Computed values

According to DD-RSH-CAM, interstitial Si in Al2SbAs (space group P-4m2) (an ordered alloy) has a closest silicon–aluminum distance, charge state 0 of 2.33 angstrom.